{"compound": "InGa5Sb3As3", "space_group": "Pmm2, orthorhombic", "method": "DFT (r2SCAN)", "isotropic shear modulus μ (Hill approximation) [GPa]": 34.95, "Young's modulus (Voigt–Reuss–Hill average) [GPa]": 87.22, "ν_VRH": 0.248, "Vickers hardness (empirical model) [GPa]": 5.278, "polycrystalline longitudinal sound velocity [km s⁻¹]": 4.368, "transverse acoustic velocity v_T in polycrystalline form [km s⁻¹]": 2.529}
{"compound": "Mo7Co", "space_group": "Im-3m", "method": "PET-OMat-S (machine-learned potential)", "isotropic shear modulus μ (Hill approximation) [GPa]": 97.92, "Young's modulus (Voigt–Reuss–Hill average) [GPa]": 257.9, "C11 [GPa]": 354.2, "C12 [GPa]": 175.0, "C44 [GPa]": 103.9, "ν_VRH": 0.317}
{"compound": "Pd6Ni", "space_group": "C2/m, monoclinic", "method": "EAM (force field)", "isotropic shear modulus μ (Hill approximation) [GPa]": 51.23, "Young's modulus (Voigt–Reuss–Hill average) [GPa]": 141.1, "ν_VRH": 0.377, "polycrystalline longitudinal sound velocity [km s⁻¹]": 4.736, "transverse acoustic velocity v_T in polycrystalline form [km s⁻¹]": 2.106, "θ_D from the mean sound velocity [K]": 291.4}
{"compound": "GaNbO4", "space_group": "P2/c", "method": "DFT (PBEsol)", "isotropic shear modulus μ (Hill approximation) [GPa]": 78.88, "Young's modulus (Voigt–Reuss–Hill average) [GPa]": 209.6, "ν_VRH": 0.329, "polycrystalline longitudinal sound velocity [km s⁻¹]": 7.229, "transverse acoustic velocity v_T in polycrystalline form [km s⁻¹]": 3.651}
{"compound": "YSc2InN4", "space_group": "Cm, monoclinic", "method": "PET-OMat-S (machine-learned potential)", "isotropic shear modulus μ (Hill approximation) [GPa]": 102.2, "Young's modulus (Voigt–Reuss–Hill average) [GPa]": 254.4, "ν_VRH": 0.245, "polycrystalline longitudinal sound velocity [km s⁻¹]": 7.286, "transverse acoustic velocity v_T in polycrystalline form [km s⁻¹]": 4.232, "θ_D from the mean sound velocity [K]": 598.8}
{"compound": "Sc2SbS", "space_group": "R-3m", "method": "MACE-MPA-0 (machine-learned potential)", "isotropic shear modulus μ (Hill approximation) [GPa]": 44.43, "Young's modulus (Voigt–Reuss–Hill average) [GPa]": 110.0, "C11 [GPa]": 113.3, "C12 [GPa]": 32.07, "C13 [GPa]": 53.52, "C33 [GPa]": 133.3}
{"compound": "BaSrHgSn", "space_group": "F-43m", "method": "DFT (PBEsol)", "isotropic shear modulus μ (Hill approximation) [GPa]": 20.69, "Young's modulus (Voigt–Reuss–Hill average) [GPa]": 51.13, "C11 [GPa]": 55.45, "C12 [GPa]": 20.62, "C44 [GPa]": 23.22, "ν_VRH": 0.236}
{"compound": "Sr5LaN4", "space_group": "C2/m", "method": "PET-MAD-S 1.6 (machine-learned potential)", "isotropic shear modulus μ (Hill approximation) [GPa]": 27.39, "Young's modulus (Voigt–Reuss–Hill average) [GPa]": 68.58, "ν_VRH": 0.252, "polycrystalline longitudinal sound velocity [km s⁻¹]": 4.323, "transverse acoustic velocity v_T in polycrystalline form [km s⁻¹]": 2.490, "θ_D from the mean sound velocity [K]": 286.2}
{"compound": "Tb3ZrAs4", "space_group": "Cmmm", "method": "PET-OMat-S (machine-learned potential)", "isotropic shear modulus μ (Hill approximation) [GPa]": 52.98, "Young's modulus (Voigt–Reuss–Hill average) [GPa]": 131.7, "ν_VRH": 0.243, "polycrystalline longitudinal sound velocity [km s⁻¹]": 4.526, "transverse acoustic velocity v_T in polycrystalline form [km s⁻¹]": 2.638, "θ_D from the mean sound velocity [K]": 303.5}
{"compound": "Co3Mn", "space_group": "P-6m2, hexagonal", "method": "SevenNet-0 (machine-learned potential)", "isotropic shear modulus μ (Hill approximation) [GPa]": 94.52, "Young's modulus (Voigt–Reuss–Hill average) [GPa]": 246.4, "C11 [GPa]": 411.9, "C12 [GPa]": 240.4, "C13 [GPa]": 88.24, "C33 [GPa]": 298.6}
{"compound": "La2Rh3Hg", "space_group": "R-3m", "method": "PET-MAD-S 1.6 (machine-learned potential)", "isotropic shear modulus μ (Hill approximation) [GPa]": 40.21, "Young's modulus (Voigt–Reuss–Hill average) [GPa]": 108.0, "C11 [GPa]": 176.0, "C12 [GPa]": 58.32, "C13 [GPa]": 93.65, "C33 [GPa]": 198.1}
{"compound": "Mg3SeTe2", "space_group": "P-3m1, trigonal", "method": "PET-OMAD-S (machine-learned potential)", "isotropic shear modulus μ (Hill approximation) [GPa]": 32.22, "Young's modulus (Voigt–Reuss–Hill average) [GPa]": 80.36, "ν_VRH": 0.247, "polycrystalline longitudinal sound velocity [km s⁻¹]": 4.505, "transverse acoustic velocity v_T in polycrystalline form [km s⁻¹]": 2.611, "θ_D from the mean sound velocity [K]": 299.8}
{"compound": "Na3Tl3Ga2N6", "space_group": "P-6, hexagonal", "method": "SevenNet-l3i5 (machine-learned potential)", "isotropic shear modulus μ (Hill approximation) [GPa]": 24.00, "Young's modulus (Voigt–Reuss–Hill average) [GPa]": 63.09, "C11 [GPa]": 85.43, "C12 [GPa]": 51.45, "C13 [GPa]": 26.48, "C33 [GPa]": 132.0}
{"compound": "SrRuTeO6", "space_group": "P-31m, trigonal", "method": "MACE-MPA-0+D3(BJ) (machine-learned potential)", "isotropic shear modulus μ (Hill approximation) [GPa]": 31.42, "Young's modulus (Voigt–Reuss–Hill average) [GPa]": 82.67, "highest phonon frequency at q = 0 for the cell used in the calculation [cm^-1]": 550.2, "energy difference ΔE with respect to the P312 ordered configuration [meV/atom]": 122.4, "ν_VRH": 0.316, "polycrystalline longitudinal sound velocity [km s⁻¹]": 4.783}
{"compound": "Na4KI5", "space_group": "R-3m, rhombohedral", "method": "SevenNet-0 (machine-learned potential)", "isotropic shear modulus μ (Hill approximation) [GPa]": 7.23, "Young's modulus (Voigt–Reuss–Hill average) [GPa]": 18.60, "C11 [GPa]": 23.09, "C12 [GPa]": 9.38, "C13 [GPa]": 10.65, "C33 [GPa]": 23.20}
{"compound": "Rb2PbSe2O8", "space_group": "R-3m", "method": "SevenNet-l3i5 (machine-learned potential)", "isotropic shear modulus μ (Hill approximation) [GPa]": 13.33, "Young's modulus (Voigt–Reuss–Hill average) [GPa]": 35.21, "C11 [GPa]": 53.31, "C12 [GPa]": 31.65, "C13 [GPa]": 18.54, "C33 [GPa]": 52.88}